DFT results

BN (P-6m2), Si substituting for N (site 2 of 2), 1 in 18 by LDA (remark: doubtful: it includes the strain energy of another functional's geometry) → substitutional energy 9.03 eV
AuCu (100) surface (Pmmn), 5.6 Å thick by PBE → electronic DOS in a window of about ±0.2 eV centered on the Fermi energy 0.280 states/eV per atom
Ag<sub>2</sub>NiSn (100) surface (Pmn2<sub>1</sub>), 4.6 Å thick by PBEsol → average nearest-neighbor distance ⟨d<sub>NN</sub>⟩ 2.642 angstrom, film thickness (nucleus to nucleus) 2.534 angstrom, separation of the closest pair of atoms 2.590 angstrom
Tl<sub>2</sub>VCS (11-20) surface (P-6m2), 3.5 Å thick by HSEsol → total magnetic moment per atom 0.20 Bohr magnetons per atom
Te<sub>2</sub>GeO<sub>6</sub> (P2<sub>1</sub>/c), O-site P (P<sub>O</sub>) (site 2 of 3), 1 of 24 replaced by PBEsol → substitutional energy 4.75 eV
Fe, (110) film, about 11 Å thick, with Ir for the outermost Fe by PBEsol (remark: doubtful) → total magnetic moment per atom 0.31 Bohr magnetons per atom
ordered PdSi<sub>0.5</sub>Ge<sub>0.5</sub> (001) surface (P2<sub>1</sub>), 5.4 Å thick by PBE → theoretical electronic band gap 0.00 eV
alpha-germanium (001) surface, slab thickness 7.1 Å, H-passivated by revPBE+D3(BJ) → EA 3.19 eV